Calculated properties

Task: estimate the optB88-vdW//r2SCAN+rVV10 result for the reaction [C6H6N]* + Ta(NtBu)(NMe2)3 → NMe2* + [C6H6N]Ta(NtBu)(NMe2)2 (Ta(NtBu)(NMe2)3 = (tert-butylimido)tris(dimethylamido)tantalum) at a full inhibitor layer of aniline (bound by aniline → C6H6N* + ½ H2; 5.4 per nm²) on clean Cu(111) (1.48 nm² cell) (remark: not checked against measurements; a surface atom is drawn up, over an unknown barrier).
Answer: adsorbed-product state energy with respect to the isolated reactants -0.04 eV and ΔE, separated reactants → separated products 1.57 eV

Q: What does optB88-vdW//r2SCAN+rVV10 give for the reaction F* + MoCl5 → Cl* + MoFCl4 on (111)-oriented TiN terminated by a full monolayer of fluorine instead of the next plane of nitrogen (0.93 nm² cell) (remark: not checked against measurements)?
A: The adsorbed-product state energy with respect to the isolated reactants is -0.78 eV, the ΔE, separated reactants → separated products is -0.04 eV and the byproduct desorption energy, E_des is 0.74 eV.

Task: estimate the rev-vdW-DF2//r2SCAN+rVV10 result for the reaction Cl* + HfCp(NMe2)3 → NMe2* + Hf(C5H5)Cl(NMe2)2 (HfCp(NMe2)3 = (cyclopentadienyl)tris(dimethylamido)hafnium) on Cl/Si(100)-(2×1) at one Cl per dimer atom (1.18 nm² cell) (remark: not checked against measurements).
Answer: adsorbed-product state energy with respect to the isolated reactants -1.23 eV, ΔE, separated reactants → separated products -0.82 eV and byproduct desorption energy, E_des 0.41 eV

Task: estimate the rev-vdW-DF2//r2SCAN+rVV10 result for the reaction Ru(dmbd)(CO)3 → RuC9H10O3* (in which its C bonds to the surface's N; Ru(dmbd)(CO)3 = tricarbonyl(2,3-dimethylbutadiene)ruthenium) on bare TaN(100), cubic phase, distorted (1.54 nm² cell) (remark: not checked against measurements; a structure isn't fully relaxed; its electronic state is in doubt; the ideal slab's distortion is peculiar to this cell).
Answer: adsorbed-product state energy with respect to the isolated reactants -2.29 eV

Q: What does r2SCAN+rVV10 give for the reaction Hf(NMe2)4 → HfC8H24N4(H)* (in which the surface's O-H bond parts, with what it took from the surface in brackets; Hf(NMe2)4 = tetrakis(dimethylamido)hafnium) at a full inhibitor layer of 1,2-ethanedithiol (bound by ethanedithiol + OH* → C2H5S2* + H2O; 3.3 per nm²), less one molecule per cell, on amorphous HfO2 film surface with an areal OH density of 6.7/nm² (1.19 nm² cell) (remark: not checked against measurements; one patch of a glass that a learned potential made)?
A: The adsorbed-product state energy with respect to the isolated reactants is -1.75 eV.

Task: estimate the r2SCAN+rVV10 result for the reaction MoO2Cl2 → MoO2Cl* + Cl* at a full inhibitor layer of butyltrihydroxysilane (bound by Si(nBu)(OH)3 → SiC4H11O3* + ½ H2; 5.2 per nm²) on clean Mo(110) (1.54 nm² cell) (remark: not checked against measurements; includes a rearrangement of the surface; the inhibitors move aside, over an unknown barrier; the reference layer relaxed to a lower form).
Answer: adsorbed-product state energy with respect to the isolated reactants 0.64 eV

Task: estimate the optB88-vdW//r2SCAN+rVV10 result for the reaction Ru(C5H5)* + H2 → RuH* + CpH on AlN(0001), with NH2 on three in four of the top Al atoms and NH3 on the rest, carrying the product of N-H* + RuCp2 → N-Ru(C5H5)* + CpH (1.00 nm² cell) (remark: not checked against measurements; the polar slab has an unscreened field; the reference surface relaxed to a lower form).
Answer: adsorbed-product state energy with respect to the isolated reactants 0.99 eV

Task: estimate the optB88-vdW//r2SCAN+rVV10 result for the reaction O-[C3H9Si]* + Cu(hfac)2 → O-Cu(hfac)* + [C3H9Si]hfac (Cu(hfac)2 = bis(hexafluoroacetylacetonato)copper) at a full inhibitor layer of (dimethylamino)trimethylsilane (bound by SiMe3(NMe2) + H* → SiC3H9* + C2H7N; 2.8 per nm²), less one molecule per cell, on amorphous SiO2 with 4.1 OH per nm² (1.45 nm² cell) (remark: not checked against measurements; one patch of a glass that a learned potential made; the slab has a lower form).
Answer: adsorbed-product state energy with respect to the isolated reactants 0.55 eV and ΔE, separated reactants → separated products 1.22 eV

Task: estimate the HSE06-D3(BJ)//r2SCAN+rVV10 result for the reaction O-H* + MoCl5 → O-MoCl4* + HCl at a full inhibitor layer of trimethoxy(propyl)silane (bound by Si(nPr)(OMe)3 + H* → SiC5H13O2* + CH4O; 2.0 per nm²) on amorphous WO3 with an OH density of 4.1 nm⁻², as a model of native W oxide (1.46 nm² cell) (remark: not checked against measurements; a surface atom is drawn up, over an unknown barrier; one patch of a glass that a learned potential made).
Answer: adsorbed-product state energy with respect to the isolated reactants -0.67 eV and ΔE, separated reactants → separated products -0.01 eV

Q: What does r2SCAN+rVV10 give for the reaction O-[C4H12NSi]* + MoO2(acac)2 → O-MoO(acac)2(O[C4H12NSi])* (MoO2(acac)2 = bis(acetylacetonato)dioxomolybdenum) at a full inhibitor layer of bis(dimethylamino)dimethylsilane (bound by SiMe2(NMe2)2 + H* → SiC4H12N* + C2H7N; 1.8 per nm²), less one molecule per cell, on amorphous Al2O3 film surface with an areal OH density of 7.2/nm² (1.11 nm² cell) (remark: not checked against measurements; one patch of a glass that a learned potential made; the slab has a lower form)?
A: The adsorbed-product state energy with respect to the isolated reactants is -0.99 eV.

Task: estimate the RPBE//r2SCAN+rVV10 result for the reaction HfCp(NMe2)3 → C11H22HfN3* + H* (by C-H scission; HfCp(NMe2)3 = (cyclopentadienyl)tris(dimethylamido)hafnium) on clean Pt(111) (1.07 nm² cell) (remark: not checked against measurements; its electronic state is in doubt).
Answer: reaction energy from the separated reactants to the adsorbed products, with the surface annealed 0.86 eV

Task: estimate the r2SCAN+rVV10 result for the reaction MoF6 → MoF5* + F* at a full inhibitor layer of (dimethylamino)trimethylsilane (bound by SiMe3(NMe2) → SiC5H14N* + ½ H2; 2.0 per nm²) on bare W(110) (1.48 nm² cell) (remark: not checked against measurements; the inhibitors move aside, over an unknown barrier).
Answer: adsorbed-product state energy with respect to the isolated reactants -4.64 eV

Task: estimate the optB88-vdW//r2SCAN+rVV10 result for the reaction N-H* + Ru(tmm)(CO)3 → N-Ru(CO)3(tmm·H)* (Ru(tmm)(CO)3 = tricarbonyl(trimethylenemethane)ruthenium) at a full inhibitor layer of 1,2-ethanedithiol (bound by ethanedithiol + NH2* → C2H5S2* + NH3; 3.4 per nm²), less one molecule per cell, on a-Si3N4 with 4.3 NH2/nm² and 4.3 NH/nm² (1.16 nm² cell) (remark: not checked against measurements; its edge-sharing tetrahedra may be unusually reactive; one patch of a glass that a learned potential made; the reference layer relaxed to a lower form; the slab has a lower form).
Answer: adsorbed-product state energy with respect to the isolated reactants 0.08 eV

Task: estimate the optB88-vdW//r2SCAN+rVV10 result for the reaction Ge-H* + Si3H8 → Ge-SiH(SiH3)2* + H2 on Si0.5Ge0.5(100)-(2×1), with one H on each dimer atom (1.22 nm² cell) (remark: not checked against measurements; one random arrangement of the alloy).
Answer: adsorbed-product state energy with respect to the isolated reactants -0.85 eV, ΔE, separated reactants → separated products -0.76 eV and byproduct desorption energy, E_des 0.09 eV

Q: What does optB88-vdW//r2SCAN+rVV10 give for the reaction Ru(EtCp)2 → C14H17Ru* + H* (by C-H scission; Ru(EtCp)2 = bis(ethylcyclopentadienyl)ruthenium) at a full inhibitor layer of pinacolborane (bound by HBpin → BC6H12O2* + ½ H2; 2.5 per nm²), less one molecule per cell, on bare Ru(0001) (1.57 nm² cell) (remark: not checked against measurements; a spectator ligand has slipped on or left its metal)?
A: The adsorbed-product state energy with respect to the isolated reactants is -1.00 eV.

Task: estimate the optB88-vdW//r2SCAN+rVV10 result for the reaction Ru(dmbd)(CO)3 → RuC9H10O3* (in which the surface's O-H bond parts; Ru(dmbd)(CO)3 = tricarbonyl(2,3-dimethylbutadiene)ruthenium) on wurtzite ZnO(0001) surface hydroxylated with 5.6 OH/nm² at bridging sites (1.08 nm² cell) (remark: not checked against measurements; the polar slab has an unscreened field).
Answer: reaction energy from the separated reactants to the adsorbed products, with the surface annealed -1.16 eV

Q: What does r2SCAN+rVV10 give for the reaction Ru(tmm)(CO)3 → Ru(tmm)(CO)2* + CO (Ru(tmm)(CO)3 = tricarbonyl(trimethylenemethane)ruthenium) on H/Ge(100)-(2×1) at one H per dimer atom (1.28 nm² cell) (remark: not checked against measurements)?
A: The adsorbed-product state energy with respect to the isolated reactants is 0.43 eV, the ΔE, separated reactants → separated products is 0.54 eV and the byproduct desorption energy, E_des is 0.10 eV.

Q: What does optB88-vdW//r2SCAN+rVV10 give for the reaction Ru(dmpd)* + H2 → RuH(dmpd)* + H* (with that H on an atom that held the fragment) on Cu2O(100) with 5.6 bridging OH per nm² (a model of copper's native oxide), carrying the product of O-H* + Ru(dmpd)2 → O-Ru(dmpd)* + Hdmpd (1.43 nm² cell) (remark: not checked against measurements; the precursor's own reaction is doubtful; the reference surface relaxed to a lower form)?
A: The reaction energy from the separated reactants to the adsorbed products, with the surface annealed is -0.17 eV.

Q: What does rev-vdW-DF2//r2SCAN+rVV10 give for the reaction Hf(MeCp)2Me2 → C14H19Hf* + H* (by C-H scission; Hf(MeCp)2Me2 = dimethylbis(methylcyclopentadienyl)hafnium) on bare C54 TiSi2(001) surface (1.57 nm² cell) (remark: not checked against measurements; other bonds change too; the slab has a lower form)?
A: The adsorbed-product state energy with respect to the isolated reactants is -0.83 eV.

Task: estimate the optB88-vdW//r2SCAN+rVV10 result for the reaction O-H* + Mo(NtBu)2(NMe2)2 → O-Mo(NtBu)(NHtBu)(NMe2)2* (Mo(NtBu)2(NMe2)2 = bis(tert-butylimido)bis(dimethylamido)molybdenum) on OH-covered wurtzite CoO(0001) (5.7 bridging OH/nm²) as a model for the native oxide on Co (1.40 nm² cell) (remark: not checked against measurements; this method nearly closes the oxide's gap).
Answer: adsorbed-product state energy with respect to the isolated reactants -2.19 eV

Q: What does r2SCAN+rVV10 give for the reaction O-[C3H9Si]* + MoCl5 → O-MoCl4* + [C3H9Si]Cl at a full inhibitor layer of (dimethylamino)trimethylsilane (bound by SiMe3(NMe2) + H* → SiC3H9* + C2H7N; 2.7 per nm²) on amorphous MoO3 with an OH density of 4.1 nm⁻², as a model of native Mo oxide (1.46 nm² cell) (remark: not checked against measurements; one patch of a glass that a learned potential made)?
A: The adsorbed-product state energy with respect to the isolated reactants is 0.39 eV and the ΔE, separated reactants → separated products is 0.03 eV.